Task: estimate the r²SCAN result for PaPdGa4Ge (P4/mmm).
Answer: density 8.87 g/cm3, decomposition energy (negative if stable) 1 meV per atom, cohesive energy Ec 4.14 eV per atom and density of states at the Fermi level 0.44 per eV per atom

Q: What does r2SCAN+rVV10 give for GaAl2Sb3 (Cc)?
A: The formation enthalpy is -0.22 eV per atom.